First-principles data

Crystal	System	Theory	Remark	Result
InGaZnO4 quenched into the amorphous state at 3 K ps⁻¹	Ga atom (with a share of the trapped electrons; neighbours O at 1.86, 1.89 and 2.14 Å; nearest metal Zn at 2.49 Å; 1.63 Å from the defect) at an O vacancy (charge 0; the missing O was bonded to 1 In, 1 Ga and 2 Zn; nearest metals Ga at 1.6 Å, Zn at 1.9 Å, Zn at 2.5 Å, In at 2.5 Å and Ga at 3.5 Å)	r²SCAN	a learned potential made the glass	gain of s electrons in the atom's sphere (relative to the same atom without the defect) 0.12
hydroxylated α-cristobalite SiO2(101) (single silanols, 4.9 OH/nm²)	C atom (in C3H7O2Si; bonded to 3 H and Si; one of 2 alike) of the adsorbed product of the step O-SiMe2(NMe2)* + HCOOH → O-SiMe2(O2CH)* + HNMe2 (earlier: SiMe2(NMe2)2 binds at O-H and loses NMe2 as HNMe2), coverage 0.61 × 10¹⁴ cm⁻²	PBEsol ΔSCF on r2SCAN+rVV10 geometries	not checked against measurements; the product may have lower forms	core-level C 1s binding-energy shift (relative to C bonded to 3 H and Si in gaseous SiMe2(NMe2)2) 0.48 eV